{"formula": "orthorhombic VTiO4", "sg": "C2221", "case": "(110) surface plane, 4.6-Å-thick slab", "xc": "r²SCAN", "CBM depth below vacuum [eV]": 5.34}
{"formula": "rhombohedral Al4InAs4Sb", "sg": "R3m", "case": "(11-20) surface plane, 6.2-Å-thick slab", "xc": "PBEsol", "CBM depth below vacuum [eV]": 4.98}
{"formula": "monoclinic ScSbO4", "sg": "P21/c", "case": "(001) surface plane, 10.5-Å-thick slab", "xc": "PBEsol", "CBM depth below vacuum [eV]": 4.82}
{"formula": "Cs3Te2Se2", "sg": "P-1", "case": "(110) surface, 8.8 Å film", "xc": "HSE06", "CBM depth below vacuum [eV]": 2.09}
{"formula": "hexagonal GaNaSi", "sg": "P63/mmc", "case": "(11-20) surface plane, 4.1-Å-thick slab", "xc": "r2SCAN+D3(BJ)", "CBM depth below vacuum [eV]": 2.57}
{"formula": "CsICl6", "sg": "R-3m", "case": "(11-20) surface, 5.0 Å film", "xc": "mBEEF", "CBM depth below vacuum [eV]": 5.15}
{"formula": "orthorhombic ordered Mg0.5Hg0.5Te", "sg": "Pmn21", "case": "(100) surface plane, 9.2-Å-thick slab", "xc": "HISS+SOC", "CBM depth below vacuum [eV]": 3.64}
{"formula": "RbCaSb", "case": "(100) film, about 11 Å thick, with Mg for the outermost Ca", "xc": "r²SCAN", "CBM depth below vacuum [eV]": 2.46}
{"formula": "monoclinic AlCsSe2", "sg": "C2/c", "case": "(001) surface plane, 5.5-Å-thick slab", "xc": "MVS", "CBM depth below vacuum [eV]": 1.50}
{"formula": "trigonal Sr2TeBr2", "sg": "P-3m1", "case": "(11-20) surface plane, 4.7-Å-thick slab", "xc": "WC", "CBM depth below vacuum [eV]": 2.29}
{"formula": "WMoS3Se", "sg": "Pmc21", "case": "sheet, 3 layers", "xc": "HISS+SOC", "remark": "doubtful", "CBM depth below vacuum [eV]": 5.01}
{"formula": "rhombohedral ordered Hg0.4Zn0.6Te", "sg": "R3m", "case": "(11-20) surface plane, 4.4-Å-thick slab", "xc": "HSE06", "CBM depth below vacuum [eV]": 3.17}